First-principles data

According to HSE06 on r2SCAN geometries, an In atom (neighbours O at 2.03, 2.09, 2.11, 2.22 and 2.26 Å; nearest metal Zn at 3.07 Å; 2.07 Å from the defect) at an O vacancy (charge +2; the missing O was bonded to 3 In; nearest metals In at 2.1 Å, In at 2.2 Å, In at 2.2 Å, Zn at 3.0 Å and In at 3.2 Å) in am-InGaZnO4 (remark: such values missed their lab check, which had only other elements; a learned potential made the glass) has a quadrupole coupling C_Q of ¹¹⁵In of -228 MHz and a field-gradient asymmetry η of 0.55.